Simulation summary

r2SCAN meta-GGA gives N-doped amorphous In-Zn-O (one N_O, In:Zn = 2:1) (at the oxygen site with four indium nearest neighbours at 2.10, 2.18, 2.26 and 2.26 Å prior to defect formation) (remark: a learned potential made the glass; not checked against measurements, and a related check on crystals missed; the RPA puts such levels lower in energy; one site in one model) an E_CBM - E(+/-) of -0.07 eV.
HSE06 (relaxed in HSE06) predicts that H at an interstitial site in amorphous In-Zn oxide (In:Zn = 1:5 at. ratio) (model 6 (150 atoms/cell)) (remark: a learned potential made the glass; not checked against measurements; the RPA puts such levels lower in energy) has a charge transition level ε(+1/-1) below the CBM using the lowest-energy site of each charge state (-1 state restricted to the hydride) of -0.78 eV and a defect level +1/-1 below E_C (positive = below the CBM), with each charge state at its minimum-energy site of -0.75 eV.